Simulation summary

hafnium zirconium silicide HfZrSi4 in P-1 by r²SCAN → ρ 6.421 g/cm³, average nearest-neighbour interatomic distance 2.557 angstrom, cell parameter a 5.181 angstrom, length of lattice vector b 5.181 angstrom, c lattice constant 7.587 angstrom, mean interatomic distance between hafnium and its 10 nearest neighbouring atoms 2.796 angstrom